Simulation summary

crystal; space group; case; theory; remark; result
trigonal Sc2Ir3Ga; P-3m1; tin replacing gallium, substituted fraction x = 1/6; r2SCAN+SOC; -; DOS within ~0.4 eV of EF 0.375 states/eV per atom
tetragonal Y2SnS; I41/amd; -; GGA-PBEsol; -; "DOS within ~0.4 eV of EF 0.304 states/eV per atom; Voigt–Reuss–Hill shear modulus 39.03 GPa; Hill Young's modulus EH 99.29 GPa; elastic tensor component C11 171.4 GPa; elastic tensor component C12 21.84 GPa; elastic tensor component C13 18.43 GPa"
monoclinic Zr3TaSe7Te; Cm; -; HSE06+D3(BJ); -; DOS within ~0.4 eV of EF 0.255 states/eV per atom
Sr2Au3Bi; Fmmm; neutral Sr vacancy (13-fold site), 36-atom cell; HSE03; -; DOS within ~0.4 eV of EF 0.215 states/eV per atom
monoclinic Sn5SiGe8; Cm; -; GGA-PBEsol; -; "DOS within ~0.4 eV of EF 0.074 states/eV per atom; enthalpy of mixing ΔH_mix from the C2/m end members Sn3Ge4 and Si3Ge4 13.12 meV atom⁻¹"
cubic Sc4Os7Ge6; Im-3m; tantalum replacing scandium, substituted fraction x = 1/8; SOGGA; -; DOS within ~0.4 eV of EF 0.637 states/eV per atom
Pt2Al3; P-3m1; In substituting for Pt, 5.56% In; HSE06; -; DOS within ~0.4 eV of EF 0.127 states/eV per atom
hexagonal Zr3Ti2Pt3; P63/mcm; neutral titanium monovacancy, supercell size: 32 atoms; HISS; -; DOS within ~0.4 eV of EF 0.607 states/eV per atom
orthorhombic Hf8Au2SiGeC4; Imm2; -; LDA; -; DOS within ~0.4 eV of EF 0.451 states/eV per atom
WMo2VS8; P3m1; Sb substituting for S (site 4 of 8), 1 in 24; TM; -; "DOS within ~0.4 eV of EF 0.212 states/eV per atom; spin polarization ratio near the Fermi energy 7.07 %; net spin magnetization integrated over the cell 1.854 μB; maximum atom-resolved spin moment 0.513 μB"
rhombohedral SrZn3Sb3; R-3; -; optB88-vdW; doubtful; DOS within ~0.4 eV of EF 0.387 states/eV per atom
tetragonal Nb3Au2; I4/mmm; molybdenum replacing niobium (next to 2 Au and 12 Nb), substituted fraction x = 1/15; GGA-PBEsol; -; DOS within ~0.4 eV of EF 0.626 states/eV per atom
tetragonal MgAu5Bi; P4/mmm; -; HSE06; -; DOS within ~0.4 eV of EF 0.307 states/eV per atom
tetragonal HfCrPt6; P4/mmm; neutral platinum monovacancy (next to 2 Cr, 2 Hf and 8 Pt), supercell size: 32 atoms; HSE06; -; "DOS within ~0.4 eV of EF 0.491 states/eV per atom; spin polarization ratio near the Fermi energy 15.26 %; net spin magnetization integrated over the cell 14.02 μB; maximum atom-resolved spin moment 3.574 μB"
orthorhombic IrGaAl4; Fddd; ruthenium replacing iridium, substituted fraction x = 1/4; GGA-PBEsol; -; DOS within ~0.4 eV of EF 0.341 states/eV per atom
tetragonal La2AsSb; P4/mmm; -; r²SCAN; -; DOS within ~0.4 eV of EF 0.112 states/eV per atom